Simulation summary

formula  space group  functional  result
Ni6GaGe  Fm-3m  r²SCAN  electrons per atom (filled shells, Ge 4s) 1.5; band centre from the Fermi level (filled shells, Ge 4s) -9.73 eV; electrons per atom (filled shells, Ge 4p) 3.0; band centre from the Fermi level (filled shells, Ge 4p) -4.97 eV
CrNi2Rh5  I4/mmm, no. 139  r²SCAN  absorption of a small sphere in water (400 to 700 nm) 8.5 μm²/μm³; absorption of a small sphere in water (700 to 1350 nm) 2.3 μm²/μm³
AsF3Hg2  P-1, no. 2  r2SCAN+rVV10  energy above hull 86 meV/atom; cohesive energy 2.65 eV/atom; density 7.20 g/cm³; formation energy with spin-orbit coupling -1.426 eV/atom
Br2O11Te6  Cmcm, no. 63  r2SCAN+rVV10 shifted to the HSE06 gap  refractive index at 589 nm (along a) 2.35; refractive index at 589 nm (along b) 2.45; refractive index at 589 nm (along c) 2.37
Y3ZnSn2  Pnma  r²SCAN  mean Bader charge (Y) 1.53 e; mean Bader charge (Zn) -0.90 e; mean Bader charge (Sn) -1.84 e
Be4CrIr  F-43m, no. 216  r²SCAN  interband ε2 (3 eV) 24; interband ε2 (5 eV) 9.4
CPtV3  Imma, no. 74  r²SCAN  reflectance (450 nm) 55 %; reflectance (550 nm) 52 %; reflectance (633 nm) 54 %; reflectance (650 nm) 55 %
Cl6InIr  C2, no. 5  r2SCAN+rVV10  energy of formation -1.13 eV per atom
Ga7Mg3Pd4  C2/m, no. 12  r²SCAN  colour CIELAB (L*) 82; colour CIELAB (a*) -1; colour CIELAB (b*) 1; colour CIELAB (C*) 2
Cl6Cs2LiMo  R-3m, no. 166  r2SCAN+U+rVV10  electrons per atom (filled shells, Cs 5p) 6.0; band centre from the valence band top (filled shells, Cs 5p) -6.50 eV; electrons per atom (filled shells, Mo 4d) 4.5; band centre from the valence band top (filled shells, Mo 4d) -2.52 eV; electrons per atom (filled shells, Cl 3p) 5.6; band centre from the valence band top (filled shells, Cl 3p) -2.09 eV
Au6CrPd2  C2/m, no. 12  r²SCAN  states at the Fermi level per eV per atom of its element (Cr 3d) 0.79; states at the Fermi level per eV per atom of its element (Pd 4d) 0.33; states at the Fermi level per eV per atom of its element (Au 5d) 0.079
BaNd2Sc2O7  P42/mnm  r²SCAN  mean electron mass 0.83 electron masses
Li4O5W  P-1, no. 2  r²SCAN  bulk over shear modulus 1.53; longitudinal sound speed 5.67 km/s; transverse sound speed 3.35 km/s; mean sound speed 3.71 km/s; Debye temperature 535 K; minimum lattice thermal conductivity 1.6 W/(m K)
MnRbS3Th  Cmcm, no. 63  r2SCAN+rVV10  net moment 0.67 μB per atom
RbPbIBr2  P4/mbm  r2SCAN + SOC  valence spin splitting 0.00 meV; valence spin splitting coefficient α 0.00 eV Å; conduction spin splitting 0.00 meV; conduction spin splitting coefficient α 0.00 eV Å
CaPdSi3Sr  Fmmm, no. 69  r²SCAN  volume 22.0 Å³ per atom